hybrid DFT (HSE06) run on near-interface V_O–N complex for HfO2/SiO2 on Si(001), 0.1 Å into the amorphous SiO2 from interface 1, the upper (001) face of Si against SiO2 (remark: one site in one model; not checked against measurements) finished: binding energy (positive if bound) relative to a free N atom (charge 0 before and after) = 5.03 eV, binding energy (positive if bound) relative to a free N atom (charge -1 before and after) = 7.79 eV, binding energy (positive if bound) relative to a free N atom (Fermi level at the VBM of Si) = 5.38 eV, binding energy (positive if bound) relative to a free N atom (Fermi level at mid-gap of Si) = 5.22 eV, binding energy (positive if bound) relative to a free N atom (Fermi level at the CBM of Si) = 5.79 eV
hybrid DFT (HSE06) run on oxygen-vacancy–nitrogen complex near the interface of an amorphous Hf0.5Zr0.5O2 film on amorphous SiO2, 1.2 Å into the amorphous Hf0.5Zr0.5O2 from interface 1 (remark: one site in one model; the defect moves or rebonds away from this site; includes a wider rearrangement of the stack; not checked against measurements) finished: binding energy (positive if bound) relative to a free N atom (charge +1 before and after) = 4.03 eV
hybrid DFT (HSE06) run on an O vacancy with added N near the interface of amorphous HfO2 on amorphous InGa3Zn2O8, 1.4 Å into the amorphous InGa3Zn2O8 from interface 1 (remark: one site in one model; includes a wider rearrangement of the stack; a lower state of another sort isn't counted; a lower structure may be missing; an unsure charge correction; not checked against measurements) finished: binding energy (positive if bound) relative to a free N atom (charge +2 before and after) = 2.19 eV
DFT (r2SCAN) run on O vacancy with extra N near the Si(001)/SiO2 interface, model 3, 0.3 Å into the Si from interface 1 (remark: one site in one model; includes a wider rearrangement of the stack; its depth differs with its charge; not checked against measurements) finished: binding energy (positive if bound) relative to a free N atom (Fermi level at the VBM of Si) = 6.08 eV
DFT (r2SCAN) run on O vacancy with added N near the interface of amorphous Al2O3 on ZnO(11-20), 0.5 Å into the amorphous Al2O3 from interface 1 (remark: one site in one model; a lower structure may be missing; not checked against measurements) finished: binding energy (positive if bound) relative to a free N atom (Fermi level at the CBM of ZnO) = 3.48 eV
hybrid DFT (HSE06) run on oxygen-vacancy–nitrogen complex near the interface of an amorphous La2O3 film on amorphous HfO2, 0.5 Å into the amorphous HfO2 from interface 1 (remark: one site in one model; not checked against measurements) finished: binding energy (positive if bound) relative to a free N atom (charge 0 before and after) = 5.89 eV, binding energy (positive if bound) relative to a free N atom (charge -1 before and after) = 8.75 eV, binding energy (positive if bound) relative to a free N atom (Fermi level at the CBM of amorphous La2O3) = 8.43 eV
DFT (r2SCAN) run on O vacancy with added N near the interface of nitrided SiO2 on the polar faces of 4H-SiC, 0.9 Å into the amorphous SiO2 from interface 1, the Si face, (0001), of 4H-SiC against nitrided SiO2 (remark: one site in one model; its rebonding leaves an atom further out short of a bond; not checked against measurements) finished: binding energy (positive if bound) relative to a free N atom (charge +1 before and after) = 4.98 eV